First-principles data

optB88-vdW run on Ti3Pt (Pm-3n), titanium-site germanium (GeTi), 1 in 24 (remark: doubtful: it includes the strain energy of another functional's geometry) finished: substitution energy = 0.1 eV
GGA-PBEsol run on Fe5Co2Pt2Ni(110) (P4mm), 3.8 Å film finished: N(E) within ~0.2 eV of E_F = 0.882 states/eV per atom, spin polarisation near the Fermi level = -54.80 %, maximum site-projected spin moment = 3.096 μB
HSE run on Ba2Pd3Ga4Sn (C222) finished: N(E) within ~0.4 eV of E_F = 0.452 states/eV per atom
BLYP run on Hf6MnSn2 (P-62m) finished: N(E) within ~0.4 eV of E_F = 0.930 states/eV per atom
HSE06+D3 run on La2GeI2 (R-3m), isolated sheet, 2 layers finished: cleavage energy E_cl = 0.1 J/m2
GGA-PBEsol run on Au12AgZn3 (P4/mmm), neutral Zn-on-Au antisite (site 5 of 5), 32-atom cell, from the pure elements (remark: doubtful) finished: formation energy = -0.1 eV
GGA-PBEsol run on double perovskite MgLa2GeO6, lanthanum-site cadmium (CdLa), 1 in 6 finished: substitution energy = 8.0 eV
r²SCAN+D3(BJ) run on ordered Zr0.75Ti0.25SSe (Cm) finished: mean bond length at the Zr site for 6-fold coordination = 2.616 angstrom, mean bond length at the Ti site for 6-fold coordination = 2.523 angstrom
rSCAN run on ordered MgHf0.5Zr0.5RhGa (P-4m2) finished: refractive index n (λ = 193 nm) = 1.264, extinction coefficient k at 193 nm = 2.190
r²SCAN+D3(BJ)-ATM run on Mg2Sc6N (Fm-3m), neutral Mg-on-Sc antisite, 36-atom cell finished: N(E) within ~0.4 eV of E_F = 0.918 states/eV per atom
PBEsol+SOC run on CrSCl (P3m1), isolated sheet, 3 layers finished: maximum site-projected spin moment = 2.963 μB, maximum absolute m_orb over all atomic sites = 0.019 μB
HSE run on TaRh2(010) (Cmcm), 11.9 Å film (remark: doubtful: it includes the strain energy of another functional's geometry) finished: surface energy σ = 2.8 J/m2
HSE run on Rb2PtH4 (P42/mnm), neutral missing platinum atom (VPt), 56-atom cell, from the pure elements (remark: doubtful: it includes the strain energy of another functional's geometry) finished: formation energy = 3.3 eV
HSE run on Ca3Zn8In3 (C2/m), Si substituting for In (8-fold site), 1 in 6 finished: substitution energy = 0.6 eV
r²SCAN run on CsNa2As (Pmmn), neutral missing sodium atom (VNa), 32-atom cell finished: calculated maximum bandgap in the neighbourhood of the Fermi energy = 0.663 eV, calculated E_gap (HOMO-LUMO) = 0.000 eV
r²SCAN run on Hf3Se (Cmcm), hafnium-site zirconium (ZrHf) (15-fold site), 1 in 18 finished: substitution energy = -0.2 eV